{"formula": "MgZnO2", "case": "(001) film, about 12 Å thick ({110} on the underlying cubic axes)", "xc": "HSE06@PBE", "calculated smallest direct gap [eV]": 2.889}
{"formula": "TiMgO3(010)", "sg": "P-1, triclinic", "case": "9.7 Å thick", "measured": "bulk TiMgO3 (R-3): band gap = 3.7 eV (298 K)", "xc": "r2SCAN+D3(BJ)", "calculated smallest direct gap [eV]": 3.790}
{"formula": "Rb5H3Cl2", "sg": "C2/m", "case": "(010) surface, 8.7 Å film", "xc": "vdW-DF-cx", "remark": "doubtful: the pseudopotential, basis or grid may have caused an error", "calculated smallest direct gap [eV]": 3.400}
{"formula": "HgNa2K2As2(0001)", "sg": "R-3m, rhombohedral", "case": "9.4 Å thick", "xc": "PBEsol", "calculated smallest direct gap [eV]": 0.813}
{"formula": "InTlF3", "sg": "I4/mmm, tetragonal", "xc": "r2SCAN", "calculated smallest direct gap [eV]": 3.780}
{"formula": "Al2Zr3O(001)", "sg": "P4_132, cubic", "case": "5.5 Å thick", "xc": "r2SCAN", "remark": "doubtful: the gap is so narrow that the bands may be crossed or inverted", "calculated smallest direct gap [eV]": 0.107}
{"formula": "Pb5Se4Te", "sg": "I4/mmm", "case": "(001) surface, 15.4 Å film", "xc": "PBEsol", "calculated smallest direct gap [eV]": 0.274}
{"formula": "ZnMg2O3(010)", "sg": "Cmmm, orthorhombic", "case": "6.4 Å thick", "xc": "HSE06", "calculated smallest direct gap [eV]": 4.361}